With r2SCAN meta-GGA, we obtain for the Fe_Ga–V_Ga center in GaN (net spin 5 μB at charge -1 and 6 μB at charge -2) (remark: may be a broken-symmetry spin state; the spin is unsure; a lower electronic state was found; such values missed their lab check) a lattice relaxation energy in charge state -1, starting from the relaxed structure of charge state -2 of 0.37 eV, a SHR in charge state -1, from the geometry of charge state -2 of 6.8, an effective phonon energy ħΩ in charge state -1, along the -1/-2 configuration coordinate of 42 meV, a lattice relaxation energy in charge state -2, starting from the relaxed structure of charge state -1 of 0.43 eV, a SHR in charge state -2, from the geometry of charge state -1 of 7.8 and an effective phonon energy ħΩ in charge state -2, along the -1/-2 configuration coordinate of 46 meV.
With r²SCAN ΔSCF, we obtain for a Zn atom (neighbours O at 1.91, 1.94, 1.98 and 2.14 Å; nearest metal Ga at 2.76 Å; 2.2 Å from the defect) at interstitial H (charge +1; as a hydroxyl; nearest metals Zn at 2.2 Å, Zn at 2.5 Å, Ga at 2.7 Å, Zn at 2.7 Å and Ga at 2.8 Å) in amorphous Ga-Zn mixed oxide with a molar Ga-to-Zn ratio of 1:1 (remark: not checked against measurements; a learned potential made the glass; includes a lasting rearrangement of the glass; without the cell's charged background, about 0.2 eV higher per unit of positive charge) a Zn 2p core-level shift (CLS) from the mean Zn binding energy in the pristine film of 0.25 eV.
Calculations on the second transition state in the aqueous oxidation of the Si-Si bond of Si(OH)3-SiH2SiH3 (a cluster model of silicon) by peracetic acid (3 further explicit waters, etchant at 1 mol/L, multistep oxidation; at this point: Si-O forms, Si-Si breaks and O-O breaks) with B3LYP-D4/C-PCM yield a Si–Si_LG distance (LG: leaving group) of 2.419 angstrom and a magnitude of the imaginary frequency ν‡ of 392 cm-1.
With LAK on r²SCAN geometries, we obtain for an In atom (bonded to 6 O at 2.06 to 2.40 Å) in amorphous In-Zn mixed oxide with a molar In-to-Zn ratio of 1:2 (defect-free, quenched sample 5) (remark: such values missed their lab check, which had only other elements; a learned potential made the glass) a ¹¹⁵In NMR quadrupolar coupling parameter C_Q of -94 MHz.
With HSE06 ΔSCF on r²SCAN+rVV10 geometries, we obtain for an N atom (in C10H29N5Ta; bonded to 2 C and Ta; N-C 1.45 to 1.46 Å, N-Ta 2.06 Å; one of 2 alike) of reacted Ta(NMe2)5 (split into C8H23N4Ta (on N and Si), H (on N) and C2H6N (on Si)) on adsorbate-free β-Si3N4(0001) (coverage 0.67 per nm²) (remark: not checked against measurements; the surface is metastable, as it has a lower form; other products may be lower) a ΔBE(N 1s) referenced to N with 2 C neighbors and one Ta neighbor in gaseous Ta(NMe2)5, 5-atom average of 1.04 eV.
Calculations on the addition MoO2(acac)2(g) + HI(g) → MoO(acac)2(OH)I(g) (acac: acetylacetonate) with ωB97X-D3(BJ) yield a Hirshfeld stockholder charge of the first reactant's molybdenum atom of 0.93 e, a length of the reacting H–I bond in the second reactant of 1.61 angstrom and a Mayer's bond order for the reacting hydrogen-iodine bond in the second-listed reactant of 0.99.
Calculations on Se-doped monoclinic HfO2 (P21/c) with Se on 1.56% of anion sites (stress-free, Hf32O63Se cell) with DFT-LDA (remark: not checked against measurements) yield a total energy difference with respect to the polar Pca2_1 polymorph of -55.6 meV per formula unit.
Calculations on the V_W–H_i center in 2H-WSe2 (2H polytype, at the measured lattice, charge +1, atom: Se with 2 W at 2.46 to 2.55 Å, 2.6 Å from the defect) with r²SCAN ΔSCF (remark: such values missed their lab check, which had only other elements; the ground state's spin is unsure; less sure, as charge may have moved towards the hole) yield a Se 3d core-level shift (CLS) referenced to the ideal bulk crystal of -0.76 eV and a screening contribution to the Se 3d binding-energy shift with respect to the pristine crystal of -0.37 eV.